First-principles data

Calculations on Sb on Si's site with added H near the interface of nitrided SiO2 on the polar faces of 4H-SiC (3.1 Å into the 4H-SiC from interface 1, the Si face, (0001), of 4H-SiC against nitrided SiO2) with HSE (remark: one site in one model; its depth differs with its charge; not checked against measurements) yield a ΔE_rxn of passivation by atom exchange with molecular H₂ (< 0 if exothermic, mid-gap Fermi level in 4H-SiC) of 0.02 eV.
Calculations on P_Si + H near the Si₄O₅N₂/Si(001) interface (1.0 Å into the Si from interface 1) with HISS (remark: one site in one model; not checked against measurements) yield a defect passivation energy with chemical potentials set by H₂ molecules (Fermi energy at Si midgap, negative if exothermic) of -0.08 eV.
Calculations on a Ga vacancy with added 3 H near the interface of SiO2 on the polar faces of GaN (3.3 Å into the GaN from interface 1, the Ga face, (0001), of GaN against SiO2) with HSE (remark: one site in one model; not checked against measurements) yield a reaction energy ΔE of passivation by atom exchange with H₂ molecules, for a Fermi level in the middle of the GaN band gap (ΔE < 0 if exothermic) of -6.76 eV.
With HSE, we obtain for defect complex of an oxygen vacancy and an added hydrogen atom near the a-La₂O₃/a-SiO₂ heterointerface (2.4 Å into the amorphous La2O3 from interface 1) (remark: one site in one model; a lower structure may be missing; the passivant doesn't stay bonded at the defect; an unsure charge correction; its depth differs with its charge; not checked against measurements) a passivation reaction energy at the midgap Fermi level of amorphous La₂O₃, chemical potential set by H₂ molecules (negative if exothermic) of -1.23 eV.
With r²SCAN, we obtain for W on Ga's site with added H near the interface of amorphous Al2O3 on β-Ga2O3(-201) (0.3 Å into the β-Ga2O3 from interface 1) (remark: one site in one model; the passivant doesn't stay bonded at the defect; not checked against measurements) a passivation reaction energy (negative if exothermic) exchanging atoms with H2 molecules (Fermi level at mid-gap of β-Ga2O3) of -0.38 eV.
Calculations on an O vacancy with added 2 H near the interface of SiO2 on Si(001) (model 3) (0.4 Å into the amorphous SiO2 from interface 1) with r²SCAN (remark: one site in one model; not checked against measurements) yield a defect passivation energy with chemical potentials set by H₂ molecules (Fermi energy at Si midgap, negative if exothermic) of -0.52 eV.
With HISS, we obtain for As on Si's site with added H near the interface of SiO2 on Si0.75Ge0.25(001) strained to Si (3.5 Å into the Si0.75Ge0.25 from interface 1) (remark: one site in one model; the passivant doesn't stay bonded at the defect; its depth differs with its charge; not checked against measurements) a reaction energy ΔE of passivation by atom exchange with H₂ molecules, for a Fermi level in the middle of the Si₀.₇₅Ge₀.₂₅ band gap (ΔE < 0 if exothermic) of 1.14 eV.
With r²SCAN, we obtain for Zn on Ga's site with added H near the interface of Si3N4 on the polar faces of GaN (3.5 Å into the GaN from interface 1, the Ga face, (0001), of GaN against Si3N4) (remark: one site in one model; its depth differs with its charge; not checked against measurements) a reaction energy ΔE of passivation by atom exchange with H₂ molecules, for a Fermi level in the middle of the GaN band gap (ΔE < 0 if exothermic) of -1.23 eV.